[DFT-r2SCAN] CdC7H2O6·3H2O [P1] (remark: signs depend on the cell's orientation): piezoelectric strain coefficient (d11) = 11.6 pC/N, piezoelectric strain coefficient (d12) = -2.4 pC/N, piezoelectric strain coefficient (d13) = -3.8 pC/N, piezoelectric strain coefficient (d14) = 7.2 pC/N, piezoelectric strain coefficient (d15) = 7.0 pC/N, piezoelectric strain coefficient (d16) = 9.3 pC/N
[DFT-r2SCAN] hexagonal Nb5N6 [No. 193]: resistivity at 300 K = 150 μΩ cm
[r2SCAN+SOC] tetragonal magnesium metaniobate (MgNb2O6) [No. 136], mobile holes (h⁺): Seebeck coefficient at 900 K (doping 1e+18 per cm³) = 720 μV/K, Seebeck coefficient at 900 K (doping 1e+19 per cm³) = 522 μV/K, Seebeck coefficient at 900 K (doping 1e+20 per cm³) = 325 μV/K, Seebeck coefficient at 900 K (doping 1e+21 per cm³) = 145 μV/K
[DFT-r2SCAN] tetragonal LaRh2Zn4 [No. 136]: electron phonon coupling lambda = 0.39, three lowest branches share of lambda = 25 %, superconducting temperature = 0.13 K, superconducting temperature anisotropic = 0.14 K, superconducting temperature by McMillan's formula = 0.16 K, superconducting temperature by Allen and Dynes formula = 0.16 K
[DFT-r2SCAN] orthorhombic ordered Mg0.5Zn0.5S [No. 33]: mean phonon frequency (Mg) = 261 cm-1, mean phonon frequency (Zn) = 146 cm-1, mean phonon frequency (S) = 256 cm-1
[DFT-r2SCAN] HgGa4P4Se [R3m]: formation energy = -0.4 eV per atom
[DFT-r2SCAN] triclinic SrSc2(SeO3)4 [No. 2]: electronic permittivity = 3.37, refractive index = 1.84, birefringence = 0.137, reflectance below the gap = 0.087, electronic polarisability = 30.4 Å³ per formula unit, highest polar longitudinal frequency = 882 cm-1
[DFT-r2SCAN] monoclinic BeGeAsP [No. 9], at 600 K: median free path (heat carriers) = 160 nm, median speed (heat carriers) = 3.2 km/s, median lifetime (heat carriers) = 46 ps
[r2SCAN+rVV10] orthorhombic Ba2GaSbS5 [No. 62]: vibrational free energy (50 K) = 31 meV/atom, vibrational free energy (100 K) = 27 meV/atom, vibrational free energy (200 K) = 6 meV/atom, vibrational free energy (298 K) = -26 meV/atom, vibrational free energy (600 K) = -164 meV/atom, vibrational free energy (1000 K) = -408 meV/atom
[DFT-r2SCAN] cubic La3Cu3Sb4 [No. 220]: static dielectric constant = 28
[DFT-r2SCAN] monoclinic ordered CaHf0.5Ti0.5O3 [No. 14]: rms displacement along one axis at 0 K (Ca) = 0.049 Å, rms displacement along one axis at 0 K (Hf) = 0.028 Å, rms displacement along one axis at 0 K (Ti) = 0.038 Å, rms displacement along one axis at 0 K (O) = 0.056 Å
[DFT-r2SCAN] tetragonal KH4F5 [No. 88]: rms displacement at 298 K (K, c) = 0.171 Å, rms displacement at 298 K (K, perpendicular to c) = 0.180 Å, rms displacement at 298 K (H, c) = 0.221 Å, rms displacement at 298 K (H, perpendicular to c) = 0.216 Å, rms displacement at 298 K (F, c) = 0.210 Å, rms displacement at 298 K (F, perpendicular to c) = 0.215 Å
[r2SCAN+U] Y4CoCr3O12 [P-1], at 300 K: median free path (heat carriers) = 72 nm, median speed (heat carriers) = 3.9 km/s, median lifetime (heat carriers) = 15 ps
[HSE06+SOC] rhombohedral ordered Hg0.5Cd0.5Se0.5S0.5 [No. 160], mobile holes (h⁺): Seebeck coefficient at 300 K (doping 1e+18 per cm³) = 402 μV/K, Seebeck coefficient at 300 K (doping 1e+19 per cm³) = 222 μV/K, Seebeck coefficient at 300 K (doping 1e+20 per cm³) = 103 μV/K, Seebeck coefficient at 300 K (doping 1e+21 per cm³) = 39 μV/K
[r2SCAN+rVV10] CuSn2As3 [Cc], at 300 K: frequency below which heat is carried (50%) = 36 cm-1, frequency below which heat is carried (90%) = 80 cm-1
[DFT-r2SCAN] tetragonal RhIn3 [No. 136], In 3d core level, reference: indium, in space group 139: binding energy from the Fermi level = 444.19 eV, binding energy shift = 0.29 eV, initial state part of the shift = 0.19 eV, screening part of the shift = 0.11 eV